* amorphous InGaZnO4 (cooled at 3 K/ps), O atom (bonded to 1 In, 1 Ga and 2 Zn; 3.90 Å from the defect) at interstitial H (charge -1; as H on metal; nearest metals Zn at 1.8 Å, In at 2.0 Å, In at 2.4 Å, Ga at 2.7 Å and Ga at 2.7 Å): HSE06 on r²SCAN geometries (remark: such values missed their lab check; a learned potential made the glass; usually not the lowest form at this charge) quadrupole coupling C_Q of ¹⁷O 1.99 MHz
* NiO2 (R-3m): r²SCAN+rVV10//rev-vdW-DF2 (remark: not checked against measurements) formation energy -0.9 eV per atom
* single Tl impurity in carbon-doped silicon oxide (SiCOH) with 25% CH2 bridging, mean of per-cell minimum-energy sites: r²SCAN+rVV10 on r²SCAN geometries (remark: not checked against measurements; the glass is a bond-switching model; a charge between them is left out, as it didn't stay on the guest; inside a band) transition level above valence band (+3/+1) -0.13 eV
* baddeleyite-type hafnium oxide, (S_{O} + V_{O}) complex, charge 0, on the O site with 3 Hf at 2.04 to 2.14 Å, atom: Hf with 5 O at 2.03 to 2.32 Å and 1 S at 2.36 Å, 2.2 Å from the defect: r2SCAN Bader charge of Hf (ground state) 2.29 e, change in the Bader charge of Hf (from the perfect crystal) -0.36 e
* reaction Rh(cod)Cp(g) + 13 (CH3)2NNH2(g) → Rh(s) + 13 CH3NCH2(g) + 13 HCN(g) + 43/2 H2(g), cod: 1,5-cyclooctadiene: ωB97M(2) with measured sublimation enthalpies (remark: the same calculation in ωB97M-V missed its lab check) reaction enthalpy at 298 K 16.98 eV
* a single W adatom on Ru(0001) with Mn in a quarter of its top layer: RPBE (remark: not checked against measurements; the added element's arrangement is assumed) hopping diffusion barrier in the easiest direction 1.048 eV
* reaction 2 Ir(acac)(CO)2(g) + 11 AlH3(N(CH3)3)(g) → Ir2Al9(s) + 2 AlH2(acac)(g) + 11 N(CH3)3(g) + 4 CO(g) + 29/2 H2(g), acac: acetylacetonate: ωB97M(2) with measured sublimation enthalpies and rev-vdW-DF2's formation energy of the solid (remark: the same calculation in ωB97M-V missed its lab check) reaction enthalpy at 298 K -3.95 eV
* gas-phase dissociative electron attachment e⁻ + HfF2(NMe2) → HfF(NMe2) + F⁻: CCSD(T)//ωB97X-D3(BJ) (remark: not checked against measurements) thermochemical threshold energy at 0 K 3.28 eV
* the gas-phase protolysis HfF4 + N2H4 → Hf(NH2NH)F3 + HF: CCSD(T)//ωB97X-D3(BJ) (remark: the same calculation in ωB97M-V missed its lab check on transition metals' reaction enthalpies) reaction enthalpy at 298 K 51.5 kJ/mol
* an isolated pair of neutral Sr and Ru atoms, lowest electronic state found, spin-unrestricted: scalar-relativistic r²SCAN expectation value of S² (0.3 Å apart) 0.00, expectation value of S² (0.35 Å apart) 2.00, expectation value of S² (0.45 Å apart) 0.82, expectation value of S² (0.5 Å apart) 0.86, expectation value of S² (0.6 Å apart) 0.37, expectation value of S² (0.7 Å apart) 0.00
* hafnium monosilicide (Pnma, #62), Hf_Si–Si_i defect pair, minimum-energy arrangement from the configurations searched: r²SCAN + dilute-defect thermodynamics (remark: not checked against measurements) effective (Arrhenius) formation energy at 300 °C (stoichiometric crystal) 8.04 eV, effective (Arrhenius) formation energy at 300 °C (0.2 at.% excess Hf) 5.78 eV, effective (Arrhenius) formation energy at 300 °C (0.2 at.% excess Si) 9.76 eV
* amorphous SiO2 with a surface OH density of 4.1 nm⁻², band of the O-H stretch of hydrogen-bonded OH bonded to Si (the lower in wavenumber of 2 such; one mode per cell) at the reacting site before the step O-H* + SiMe3(NMe2) → O-SiMe2(NMe2)* + CH4, cell area 1.5 nm²: PBEsol (remark: one small patch, and a learned potential made the glass) mean length of the stretching bonds 1.000 Å